Calculated properties

Crystal; Case; Theory; Remark; Result
amorphous oxide with a metal composition of In:Ga:Zn = 10:1:1; "O atom (bonded to 3 In and 1 Zn; 3.14 Å from the defect) at an O vacancy (charge 0; the missing O was bonded to 4 In; nearest metals In at 2.0 Å, In at 2.0 Å, In at 2.5 Å, In at 3.0 Å and Zn at 3.4 Å)"; HSE06 on r²SCAN geometries; "such values missed their lab check; a learned potential made the glass; it may ionize in a larger cell"; ¹⁷O quadrupolar coupling constant C_Q 2.25 MHz
a-InGaZnO4 model prepared by cooling at 270 K/ps; "Zn atom (bonded to 4 O; to 5 O without the defect; 2.21 Å from the defect) at interstitial H (charge -1; as a hydroxyl; nearest metals Zn at 2.2 Å, Zn at 2.3 Å, In at 2.5 Å, In at 2.6 Å and In at 2.7 Å)"; DFT (r2SCAN); "such values missed their lab check; a learned potential made the glass; metals trap two of the electrons, and in HSE06 such forms are almost never as stable as charge +1; includes a lasting rearrangement of the glass"; "⁶⁷Zn quadrupolar coupling constant C_Q -21.5 MHz; asymmetry η_Q of the quadrupole coupling tensor 0.63"